Simulation summary

## CuHf2S4 (space group Fd-3m)
r²SCAN results
bare Drude plasma energy: 3.37 eV
lowest-energy plasmon: 1.13 eV
width of the transparent region above the plasmon frequency: 0.00 eV
absorptance averaged over the solar spectrum in the opaque limit: 66 %
light transmittance τv of a 10 nm layer: 41 %
average interband contribution to Im(ε) in the 800–2500 nm range: 2.0

## CaAu₅Al (space group I4̄m2, #119)
r²SCAN results
bare Drude plasma energy: 4.96 eV
lowest unscreened intraband plasma energy over electric-field directions: 4.83 eV
quasi-static Q_LSPR (−ε1/ε2) at 633 nm: 0.52
absorptance averaged over the solar spectrum in the opaque limit: 33 %
light transmittance τv of a 10 nm layer: 27 %
spectral width of the indefinite-permittivity range: 0.00 eV

## ScNb₂Ge₂ (space group P4/mbm, #127)
r²SCAN results
bare Drude plasma energy: 3.18 eV
lowest unscreened intraband plasma energy over electric-field directions: 1.65 eV
lowest-energy plasmon: 18.55 eV
absorptance averaged over the solar spectrum in the opaque limit: 46 %
light transmittance τv of a 10 nm layer: 21 %
spectral width of the indefinite-permittivity range: 0.27 eV

## Sr₂CaLaSe₄ (space group P2/m, #10)
r²SCAN+rVV10 results
bare Drude plasma energy: 3.11 eV
lowest unscreened intraband plasma energy over electric-field directions: 2.91 eV
lowest-energy plasmon: 1.30 eV
interband transition threshold: 0.81 eV
width of the transparent region above the plasmon frequency: 0.23 eV
absorptance averaged over the solar spectrum in the opaque limit: 73 %

## CoIr (space group I4₁/amd, #141)
r²SCAN results
bare Drude plasma energy: 5.68 eV
lowest unscreened intraband plasma energy over electric-field directions: 5.34 eV
quasi-static Q_LSPR (−ε1/ε2) at 633 nm: 0.04
absorptance averaged over the solar spectrum in the opaque limit: 30 %
light transmittance τv of a 10 nm layer: 9 %
spectral width of the indefinite-permittivity range: 0.00 eV

## La₂Fe₂Al (space group P4/mbm, #127)
r²SCAN results
bare Drude plasma energy: 3.51 eV
lowest unscreened intraband plasma energy over electric-field directions: 3.18 eV
lowest-energy plasmon: 12.87 eV
quasi-static Q_LSPR (−ε1/ε2) at 633 nm: 0.24
absorptance averaged over the solar spectrum in the opaque limit: 38 %
light transmittance τv of a 10 nm layer: 22 %

## Rh₂AuZn₉ (space group P4/mmm, #123)
r²SCAN results
bare Drude plasma energy: 5.86 eV
lowest unscreened intraband plasma energy over electric-field directions: 4.38 eV
lowest-energy plasmon: 14.30 eV
quasi-static Q_LSPR (−ε1/ε2) at 633 nm: 0.73
absorptance averaged over the solar spectrum in the opaque limit: 29 %
light transmittance τv of a 10 nm layer: 31 %

## Ag₂AuF (space group R3m, #160)
r²SCAN results
bare Drude plasma energy: 5.84 eV
lowest unscreened intraband plasma energy over electric-field directions: 2.48 eV
interband transition threshold: 2.19 eV
absorptance averaged over the solar spectrum in the opaque limit: 38 %
light transmittance τv of a 10 nm layer: 48 %
spectral width of the indefinite-permittivity range: 1.36 eV

## YTiTaIr₂ (space group I4̄m2, #119)
r²SCAN results
bare Drude plasma energy: 3.75 eV
lowest unscreened intraband plasma energy over electric-field directions: 3.44 eV
lowest-energy plasmon: 14.41 eV
absorptance averaged over the solar spectrum in the opaque limit: 49 %
light transmittance τv of a 10 nm layer: 32 %
spectral width of the indefinite-permittivity range: 0.00 eV

## Y₂MgZn₂ (space group Cmmm, #65)
r²SCAN results
bare Drude plasma energy: 4.12 eV
lowest unscreened intraband plasma energy over electric-field directions: 3.77 eV
lowest-energy plasmon: 12.37 eV
quasi-static Q_LSPR (−ε1/ε2) at 633 nm: 0.42
absorptance averaged over the solar spectrum in the opaque limit: 41 %
light transmittance τv of a 10 nm layer: 34 %

## Co3NiB4 (space group Pm)
r²SCAN results
bare Drude plasma energy: 3.32 eV
lowest unscreened intraband plasma energy over electric-field directions: 2.80 eV
quasi-static Q_LSPR (−ε1/ε2) at 633 nm: 0.03
absorptance averaged over the solar spectrum in the opaque limit: 44 %
light transmittance τv of a 10 nm layer: 21 %
spectral width of the indefinite-permittivity range: 0.00 eV

## Ca₂Rh₂As (space group C2/c, #15)
r²SCAN results
bare Drude plasma energy: 2.25 eV
lowest unscreened intraband plasma energy over electric-field directions: 1.41 eV
lowest-energy plasmon: 11.19 eV
quasi-static Q_LSPR (−ε1/ε2) at 633 nm: 0.05
absorptance averaged over the solar spectrum in the opaque limit: 49 %
light transmittance τv of a 10 nm layer: 32 %

## FrHPo (space group Amm2, #38)
r²SCAN+rVV10 results
bare Drude plasma energy: 3.67 eV
lowest unscreened intraband plasma energy over electric-field directions: 0.42 eV
lowest-energy plasmon: 3.13 eV
interband transition threshold: 3.50 eV
width of the transparent region above the plasmon frequency: 0.37 eV
absorptance averaged over the solar spectrum in the opaque limit: 62 %

## Ca₃LaMg₈ (space group R3m, #160)
r²SCAN results
bare Drude plasma energy: 3.17 eV
lowest unscreened intraband plasma energy over electric-field directions: 3.06 eV
lowest-energy plasmon: 10.21 eV
quasi-static Q_LSPR (−ε1/ε2) at 633 nm: 1.7
absorptance averaged over the solar spectrum in the opaque limit: 25 %
light transmittance τv of a 10 nm layer: 45 %

## Zr₅Ge₂ (space group C2/c, #15)
r²SCAN results
bare Drude plasma energy: 1.88 eV
lowest unscreened intraband plasma energy over electric-field directions: 1.77 eV
lowest-energy plasmon: 17.07 eV
absorptance averaged over the solar spectrum in the opaque limit: 45 %
light transmittance τv of a 10 nm layer: 25 %
spectral width of the indefinite-permittivity range: 0.00 eV

## RhIrPt2 (space group I-4m2)
r²SCAN results
bare Drude plasma energy: 7.23 eV
lowest unscreened intraband plasma energy over electric-field directions: 5.67 eV
quasi-static Q_LSPR (−ε1/ε2) at 633 nm: 0.99
absorptance averaged over the solar spectrum in the opaque limit: 18 %
light transmittance τv of a 10 nm layer: 11 %
spectral width of the indefinite-permittivity range: 0.00 eV